First-principles data

We ran RPBE on interstitial O at the Σ5 (310)[001] symmetric tilt grain boundary in fcc Cu (one O atom per 0.20 nm² of boundary, pulled along its normal at 0 K with the lateral lattice held, 40-site bicrystal 3.6 Å across at its narrowest with boundaries 12 Å apart, strain counted from the clean bicrystal's length, tension positive) (remark: not fully relaxed) and found that its normal stress (at 21% strain) is 5.1 GPa.